First-principles data

Within r2SCAN meta-GGA, the N_O–Ti_Hf complex in monoclinic hafnium oxide (P21/c, no. 14) (charge -1, on the O site with 4 Hf at 2.14 to 2.25 Å) is found to have a Bader charge on a single Hf atom at 3.0 Å from the defect centre of 2.62 e, a Bader charge on a single O atom at 3.1 Å from the defect centre of -1.27 e, a Bader charge on a single O atom at 3.2 Å from the defect centre of -1.29 e, an average Bader charge of 2 O atoms 3.3 Å from the defect center of -1.29 e, a Bader charge on a single O atom at 3.4 Å from the defect centre of -1.35 e and a Bader charge on a single O atom at 3.6 Å from the defect centre of -1.36 e.